compound; symmetry; system; functional; remark; energy relative to the R3 order with 50% unlike pairs [meV/atom]
InAl3O6; R-3; R-3-ordered, unlike-pair fraction 12%; LDA; doubtful: it includes the strain energy of another functional's geometry; 9.367
SnSb2O6; R3; R3-ordered, unlike-pair fraction 80%; r2SCAN; -; 0.000
In3AlO6; R-3; R3-ordered, unlike-pair fraction 12%; PBE; -; 21.38